{"formula": "orthorhombic ZnSrBaSe3", "sg": "Pnma", "xc": "r²SCAN+rVV10", "electron DOS effective mass [m_0]": 0.54, "effective density of states at the conduction band edge at room temperature [cm⁻³]": 1e+19, "energy separation to the next conduction band [eV]": 0.01, "hole effective mass m_h* [m_0]": 1.1, "m*_DOS,h [m_0]": 1.6, "valence-band effective DOS at room temperature [cm⁻³]": 5e+19}
{"formula": "tetragonal V2YSi2", "sg": "I4/mmm", "xc": "DFT (r2SCAN)", "σ_abs/V for a small spherical nanoparticle in water at λ = 400–700 nm [μm²/μm³]": 15, "σ_abs/V for a small spherical nanoparticle in water at λ = 700–1350 nm [μm²/μm³]": 4.1}
{"formula": "triclinic Ag7YF12", "sg": "P-1", "xc": "hybrid DFT (HSE06)", "calculated band gap [eV]": 1.8}
{"formula": "β-SnLi", "sg": "I4_1/amd", "xc": "DFT (r2SCAN)", "Im ε_inter at ħω = 0.5 eV": 66, "Im ε_inter at ħω = 0.75 eV": 43, "Im ε_inter at ħω = 1 eV": 32, "Im ε_inter at ħω = 1.25 eV": 26, "Im ε_inter at ħω = 1.5 eV": 27, "Im ε_inter at ħω = 2 eV": 27}